According to PBEsol on r2SCAN+rVV10 geometries, a periodically repeated stack of (001)-oriented TiO<sub>2</sub> and HfO<sub>2</sub> layers on a common anatase lattice (repeat unit of 2 then 1 cation planes, zero applied stress, space group C2/c, ideal anatase parent-cell axes, a ≤ b) (remark: not checked against measurements) has a mean Born effective charge of O along a of -2.92 e, a mean Born effective charge of O along b of -2.92 e and a mean Born effective charge of O along c of -2.67 e.